Calculated properties

| crystal | case | functional | remark | minimum incident He ion energy to reach the recoil threshold [eV] | minimum incident Ne ion energy to reach the recoil threshold [eV] | minimum incident Ar ion energy to reach the recoil threshold [eV] | minimum incident Kr ion energy to reach the recoil threshold [eV] | minimum incident Xe ion energy to reach the recoil threshold [eV] | incident e⁻ energy at the onset of ejection by direct momentum transfer [keV] |
|---|---|---|---|---|---|---|---|---|---|
| TiN(111), with a full layer of F in the places of the next N | recoil ejection of N from the surface, PKA: N with 6 N–Ti bonds to the surface, depth from topmost atom: 2.45 Å, direction: outward normal, cell: 0.93 nm², temperature: 0 K | r²SCAN molecular dynamics | not checked against measurements; it probably has to squeeze past another atom; from the kinematics of one elastic head-on hit from behind, so not a sputtering threshold | 24.8 | 17.7 | 22.3 | 34.9 | 49.2 | 99.6 |
| F-modified Al(111) (14.5 F nm⁻² added to the bare surface) | recoil ejection of F from the surface, momentum imparted along the outward normal to the topmost atom, F, held to the surface by 1 F-Al bond, 0.83 nm² surface cell at 0 K | r²SCAN molecular dynamics | this method missed its lab check on differences between elements' cohesive energies; may be off, as the trajectory didn't conserve energy well; from the kinematics of one elastic head-on hit from behind, so not a sputtering threshold | 14.8 | 8.53 | 9.75 | 14.1 | 19.3 | 69.1 |